DFT results

DFT-r2SCAN run on 8H-SiC (P63mc), -0.75% uniaxial strain along [11-20] finished: mean electron effective mass = 0.38 m_e; vs lab value: unstrained SiC (phase not stated): electron mass = 0.6 m_e
DFT-r2SCAN run on Ti2SSe3, atomically thin sheet, on the lattice of Sn2SSe3 (remark: doubtful) finished: mean electron effective mass = 1.27 m_e
mBJ run on PbLa2TiO6 (R-3) finished: mean electron effective mass = 1.34 m_e
DFT-PBE run on MgCdGe2O6 (R3) finished: mean electron effective mass = 0.25 m_e
PBE+D3(BJ) run on monoclinic Mo4S3Se4Te (#8) (remark: doubtful) finished: mean electron effective mass = 0.58 m_e
r2SCAN+rVV10 run on SnSi3O8 (C2) finished: mean electron effective mass = 0.72 m_e
DFT (LDA) run on SnGeSeTe (Pm), +3.6% shear strain between [100] and [010] (remark: doubtful: the gap is so narrow that the bands may be inverted) finished: mean electron effective mass = 0.14 m_e
DFT-PBE run on orthorhombic TaBiSr2O6 (#25), at 8 GPa (remark: doubtful) finished: mean electron effective mass = 1.36 m_e
SCAN run on orthorhombic zirconium dioxide (ZrO2) (#68), on the lattice of TiO2 finished: mean electron effective mass = 1.09 m_e
DFT-PBEsol run on tetragonal CdSrF4 (#123) finished: mean electron effective mass = 0.50 m_e
DFT-r2SCAN run on rhombohedral NbTaNa2O6 (#146), -1% biaxial strain in the (0001) plane finished: mean electron effective mass = 0.77 m_e
DFT-PBEsol run on monoclinic TiHf2GeO8 (#3), +1.5% uniaxial strain along [001], other dimensions held (remark: doubtful) finished: mean electron effective mass = 1.17 m_e
DFT (LDA) run on monoclinic Nb3TaN4 (#5) (remark: doubtful: the k-points may have missed a band edge, or a crossing of bands) finished: mean electron effective mass = 0.48 m_e
DFT-PBEsol run on rhombohedral HfLi8O6 (#148), +2% biaxial strain in the (0001) plane, other dimensions held finished: mean electron effective mass = 0.61 m_e
revPBE+D3(BJ) run on rhombohedral Al5P3As2 (#160) finished: mean electron effective mass = 0.33 m_e
DFT-PBEsol run on trigonal Zn3CdMg2O6 (#156), +1.2% biaxial strain in the (11-20) plane finished: mean electron effective mass = 0.23 m_e
DFT-r2SCAN run on tetragonal LaNaGe2O6 (#121), on the lattice of NaLaSn2O6 finished: mean electron effective mass = 0.40 m_e
GLLB-SC run on ZnHgS2 (P-4m2) finished: mean electron effective mass = 0.12 m_e
PBE+D3(BJ) run on monoclinic Sc4Se3Te3 (#10) (remark: doubtful) finished: mean electron effective mass = 0.40 m_e
DFT-PBEsol run on K3TaNb2O9 (Cm), -1% biaxial strain in the (100) plane finished: mean electron effective mass = 0.43 m_e
DFT (LDA) run on tetragonal AlGa2P3 (#119) (remark: doubtful) finished: mean electron effective mass = 0.35 m_e
DFT-r2SCAN run on GaBi2SbTe6, atomically thin sheet (remark: doubtful) finished: mean electron effective mass = 0.51 m_e
revPBE run on clinopyroxene magnesium metagermanate finished: mean electron effective mass = 0.36 m_e
DFT (LDA) run on monoclinic Zn2MgO3 (#8), +1.6% uniaxial strain along [100] finished: mean electron effective mass = 0.21 m_e